Computed values

| compound | symmetry | case | method | remark | result |
|---|---|---|---|---|---|
| (001) Ti2NbSi6 surface | No. 21 | 19.7 Å thick film | DFT (LDA) | doubtful: it includes the strain energy of another functional's geometry | surface energy 2.27 J/m² |
| Yb2Au3Sn2 | No. 12 | neutral tin vacancy (13-fold site), simulation box of 42 atoms | DFT-r2SCAN | - | mean outward shift of the defect site's first shell of neighbours -0.124 Å; largest shift of a host atom 0.725 Å |
| americium(III) oxychloride (AmOCl) | No. 129 | (100)-oriented surface, 5.9 Å thick film | PBEsol+U | - | largest spin moment on one atom 5.371 μB |
| triclinic CaGe2O5 | - | rhenium incorporated on the germanium sublattice (site 1 of 3), 1/8 substitution | DFT-r2SCAN | - | net spin moment of the cell 3 μB |
| TaW2MoSe8 | No. 187 | neutral molybdenum antisite on the tungsten site, relative to the pure elements, supercell of 36 atoms | rVV10 | - | formation energy -0.42 eV |
| In3Al4AsSb6 | No. 160 | neutral copper in an interstitial position, relative to the pure elements, supercell of 42 atoms | DFT-r2SCAN | doubtful | formation energy 1.68 eV |
| PtPd4Cu4 | No. 139 | neutral copper vacancy, simulation box of 27 atoms | SOGGA | - | density of states within about 0.4 eV of the Fermi level 1.096 states/eV per atom |
| Cu2In | No. 63 | - | DFT-r2SCAN | - | lattice constant a 8.838 Å; lattice constant b 4.739 Å; lattice constant c 4.294 Å; density 8.935 g/cm³; mean distance to the nearest neighbour 2.578 Å; shortest distance between two atoms 2.517 Å |
| MgPt2In | No. 123 | - | WC | - | density of states within about 0.4 eV of the Fermi level 0.303 states/eV per atom |
| PbCd3Se2Te2 | No. 8 | arsenic incorporated on the tellurium sublattice (next to 4 Cd), 1/8 substitution | rev-vdW-DF2 | doubtful | net spin moment of the cell 0.333 μB; largest spin moment on one atom 0.025 μB |
| Co2Cu5 | Immm | (100) surface, 4.9 Å film | DFT-PBEsol | - | surface energy 2.13 J/m² |
| (010) Co6GaAl5 surface | No. 65 | 6.0 Å thick film | DFT (LDA) | doubtful: it includes the strain energy of another functional's geometry | surface energy 2.55 J/m² |